| crystal | system | theory | remark | result |
|---|---|---|---|---|
| reaction Rh(Me-amd)* + H* → Rh* + HMe-amd* on Rh(111) | HMe-amd: N,N'-dimethylacetamidine, Me-amd: N,N'-dimethylacetamidinate | harmonic transition-state theory on rev-vdW-DF2 | this method missed its lab check on barriers; the saddle is only one stage's, and another may be higher; DFT didn't follow the whole path | log10 of the forward reaction rate per site in s⁻¹ at unit coverages and 200 °C 7.0; log10 of the forward reaction rate per site in s⁻¹ at unit coverages and 300 °C 8.2; log10 of the forward reaction rate per site in s⁻¹ at unit coverages and 400 °C 9.0; log10(k_rev/s⁻¹) at 300 °C, per site at unit coverages 11.1 |
| the reaction cyclo[CCH2CH2CHCHCH2CH2CH]* + O* → cyclo[CCH2CH2CCHCH2CH2CH]* + OH* on Ir(211) | - | harmonic transition-state theory on rev-vdW-DF2 | this method missed its lab check on barriers | log10 of the forward reaction rate per site in s⁻¹ at unit coverages and 200 °C -3.4; log10 of the forward reaction rate per site in s⁻¹ at unit coverages and 300 °C -0.5; log10 of the forward reaction rate per site in s⁻¹ at unit coverages and 400 °C 1.6; log10(k_rev/s⁻¹) at 300 °C, per site at unit coverages -1.1 |
| SiH3OH* dissociation into SiH3* and OH* on Mo(111) | - | harmonic transition-state theory on r2SCAN+rVV10//rev-vdW-DF2 | the same calculation in rev-vdW-DF2 missed its lab check on barriers; it probably has a faster way to split; only an estimate, as no saddle converged | log10 of the forward rate constant in s⁻¹ at 200 °C 11.0; log10 of the forward rate constant in s⁻¹ at 300 °C 11.4; log10 of the forward rate constant in s⁻¹ at 400 °C 11.7; log10(k_rev/s⁻¹) at 300 °C, per site at unit coverages -2.1; log10 of the reactive sticking probability at 300 °C 0.0 |
| the reaction cyclo[C(CC)CCC(CH3)(O)CHCH]* → CH3C(O)CHCHC(CC)CC* on Ru(10-11) | - | harmonic transition-state theory on optB88-vdW//rev-vdW-DF2 | the same calculation in rev-vdW-DF2 missed its lab check on barriers | log10 of the forward rate constant in s⁻¹ at 200 °C 4.5; log10 of the forward rate constant in s⁻¹ at 300 °C 6.1; log10 of the forward rate constant in s⁻¹ at 400 °C 7.2; log₁₀ of the backward rate constant kb (s⁻¹) at 300 °C 3.0 |
| scission of surface-bound Ti(NH3)F3 into surface-bound TiF3 and NH3 on the N/Ti termination of TiN(100) | - | harmonic transition-state theory on RPBE//rev-vdW-DF2 | - | log10 of the forward rate constant in s⁻¹ at 200 °C 6.7; log10 of the forward rate constant in s⁻¹ at 300 °C 8.0; log10 of the forward rate constant in s⁻¹ at 400 °C 8.8; log10(k_rev/s⁻¹) at 300 °C, per site at unit coverages 10.4 |
| the reaction NH2* → NH* + H* on Si-terminated tetragonal MoSi2(112) | - | harmonic transition-state theory on RPBE//rev-vdW-DF2 | - | log10 of the forward rate constant in s⁻¹ at 200 °C -6.6; log10 of the forward rate constant in s⁻¹ at 300 °C -3.3; log10 of the forward rate constant in s⁻¹ at 400 °C -1.1; log10(k_rev/s⁻¹) at 300 °C, per site at unit coverages -1.9 |
| reaction Ni(EtCp)* + H* → Ni* + EtCpH* on Si-terminated NiSi2(111) | EtCpH: 1-ethylcyclopentadiene | harmonic transition-state theory on r2SCAN+rVV10//rev-vdW-DF2 | the same calculation in rev-vdW-DF2 missed its lab check on barriers; the path may rise further; only an estimate, as no saddle converged | log10 of the forward reaction rate per site in s⁻¹ at unit coverages and 200 °C -2.5; log10 of the forward reaction rate per site in s⁻¹ at unit coverages and 300 °C 0.3; log10 of the forward reaction rate per site in s⁻¹ at unit coverages and 400 °C 2.2; log10(k_rev/s⁻¹) at 300 °C, per site at unit coverages 3.5 |
| dissociation of adsorbed CH2N into adsorbed CH2 and N on the Al/Rh-terminated RhAl(110) surface | - | harmonic transition-state theory on RPBE//rev-vdW-DF2 | - | log10 of the forward rate constant in s⁻¹ at 200 °C -9.2; log10 of the forward rate constant in s⁻¹ at 300 °C -5.3; log10 of the forward rate constant in s⁻¹ at 400 °C -2.5; log10(k_rev/s⁻¹) at 300 °C, per site at unit coverages 3.4 |
| Cl atom transfer from adsorbed AlH3Cl to the Al-terminated Al3Ta(110) surface, leaving AlH3* | - | harmonic transition-state theory on r2SCAN+rVV10//rev-vdW-DF2 | the same calculation in rev-vdW-DF2 missed its lab check on barriers | log10 of the forward rate constant in s⁻¹ at 200 °C 11.5; log10 of the forward rate constant in s⁻¹ at 300 °C 11.8; log10 of the forward rate constant in s⁻¹ at 400 °C 12.0; log10(k_rev/s⁻¹) at 300 °C, per site at unit coverages 11.4 |
| the reaction cyclo[CCCHCHCH]* → CHCHCHCC* on Al-terminated RuAl(100) precovered with 5.6 Cl per nm² | 1.07 nm² cell | harmonic transition-state theory on r2SCAN+rVV10//rev-vdW-DF2 | the same calculation in rev-vdW-DF2 missed its lab check on clean surfaces' barriers; the layer rearranges into a higher form than its reference, and a lower one may exist; the search may have missed a lower arrangement of the layer | log10 of the forward rate constant in s⁻¹ at 200 °C -5.5; log10 of the forward rate constant in s⁻¹ at 300 °C -2.1; log10 of the forward rate constant in s⁻¹ at 400 °C 0.2 |
| bond scission of adsorbed CCHCHCHCHC that gives CHCHCHC* and CHC* on Si-terminated C54-type TiSi2(111) | - | harmonic transition-state theory on r2SCAN+rVV10//rev-vdW-DF2 | the same calculation in rev-vdW-DF2 missed its lab check on barriers; the barrier may be far too high, as the path may not begin at the reactant's lowest pose | log10 of the forward rate constant in s⁻¹ at 200 °C 2.1; log10 of the forward rate constant in s⁻¹ at 300 °C 4.1; log10 of the forward rate constant in s⁻¹ at 400 °C 5.4 |
| splitting of surface-bound MoNF2 into surface-bound MoF2 and one nitrogen adatom on the (001) face of beta-Mo2N terminated by molybdenum and nitrogen | - | harmonic transition-state theory on optB88-vdW//rev-vdW-DF2 | the same calculation in rev-vdW-DF2 missed its lab check on barriers; the saddle has no imaginary mode on a rigid slab; the barrier may be too low, as DFT didn't follow the whole path | log10 of the forward rate constant in s⁻¹ at 200 °C 0.6; log10 of the forward rate constant in s⁻¹ at 300 °C 2.8; log10 of the forward rate constant in s⁻¹ at 400 °C 4.4; log10(k_rev/s⁻¹) at 300 °C, per site at unit coverages 2.2 |